formula	system	theory	remark	0/-1 trap level above the valence band edge of amorphous InGaZnO₄ [eV]
interstitial O near the interface of amorphous SiO₂ on amorphous InGaZnO₄ (model 2)	site in a-SiO₂ at 0.4 Å from interface no. 2, bound to 2 O in the +2 state and to 1 Si plus 2 Zn in the -2 state	TASK	one site in one model; includes a wider rearrangement of the stack; the same calculation in HSE06 missed its lab check	0.04